Calculated properties

K (110) deposited on cubic ZnS (110) by r2SCAN+rVV10 → shortest distance across 3.16 Å, interface dipole -1.97 eV